Within r²SCAN + spin-orbit coupling, MgIn2Se2S2 (space group R-3m) is found to have a number density of carriers of each sign without doping at 900 K of 3.4e+15 cm^-3.
Within HSE06 + spin-orbit coupling, Sr2Zn2O2TeSe (space group P3m1) is found to have a number density of carriers of each sign without doping at 900 K of 9.6e+14 cm^-3.